Simulation summary

When 1T-platinum disulphide is calculated with r²SCAN+D3 (remark: the highest polar mode's), the zone-center TO phonon frequency is 329 cm-1.
We ran revPBE+D3 on cubic BaF2 (space group Fm-3m) and found that its zone-center TO phonon frequency is 163 cm-1. In experiments on it, the zone-centre TO phonon is 184 cm⁻¹ (fluorite, F1u mode, infrared).
We ran r²SCAN+D3 on Aurivillius-phase strontium bismuth niobium oxide (space group Cmc2_1, orthorhombic) (remark: the highest polar mode's) and found that its zone-center TO phonon frequency is 894 cm-1.
When NaCl-type strontium monoselenide is calculated with r²SCAN0, the zone-center TO phonon frequency is 139 cm-1. Experimentally, it has a zone-centre TO phonon of 141 cm⁻¹.